Computed values

Bi5As4Te (Immm) by DFT (r2SCAN) → ΔHf 0.01 eV/atom
Sn2CaTe3 (P-3m1) by B3LYP → energy at which optical absorption first reaches 10 per micrometre 2.199 eV, 589 nm reflectivity 42.47 %, real refractive index (589 nm) 4.718, extinction coefficient k at 589 nm 0.333, real refractive index (193 nm) 0.871, extinction coefficient k at 193 nm 1.918
Au2Ti (P6/mmm) by DFT (PBEsol) → K0 174 GPa
Sn4ZnCu3La2 (P-4m2), +0.75% isotropic strain within the (001) plane by PET-OMat-S (machine-learned potential) → ΔE vs. the undeformed cell 0.484 meV per atom, ⟨σ∥⟩ (tension positive) 0.467 GPa